Formula & Space group & Functional & Result \\
\hline
C₂₀H₂₃N₃O₆S₂ & P1 & r2SCAN+rVV10 & density 1.51 g/cm³ \\
Ruddlesden-Popper Sr₃Co₂O₇ & - & r2SCAN+U & volume 12.4 Å³ per atom \\
Ba₃BiSb₂O₉ & P-3m1 & r2SCAN & interband ε2 (3 eV) 1.4; interband ε2 (5 eV) 2.8 \\
Cu₄Zn₄Ga & I4/mmm & r2SCAN & interband ε2 (3 eV) 9.6; interband ε2 (5 eV) 6.4 \\
Pb₂GeBr₆ & P-31m & r2SCAN+rVV10 & hole mass (in the ab plane) 1.4 m_e; hole mass (along c) 0.88 m_e \\
Be₂(BO₃)(OH)·H₂O & P1 & r2SCAN+rVV10 & hole mass (at 29° from a) 3.2 m_e; hole mass (at 44° from the normal to the bc plane) 4.8 m_e; hole mass (at 40° from the normal to the ac plane) 16 m_e \\
LiTaF₆ & R-3 & HSE06 & calculated band gap 8.66 eV \\
Pd₆Au₃Te & P2₁/m & r2SCAN & electrons per atom (filled shells, Pd 4d) 9.4; band centre from the Fermi level (filled shells, Pd 4d) -2.44 eV; electrons per atom (filled shells, Au 5d) 9.7; band centre from the Fermi level (filled shells, Au 5d) -3.96 eV; electrons per atom (filled shells, Te 5s) 1.7; band centre from the Fermi level (filled shells, Te 5s) -12.49 eV \\